According to r2SCAN meta-GGA, the hexagonal LaCo3Ga2(10-10) surface (space group P6/mmm, hexagonal) (top layer LaCoGa2, then 2 Co) has a work function φ of 3.49 eV.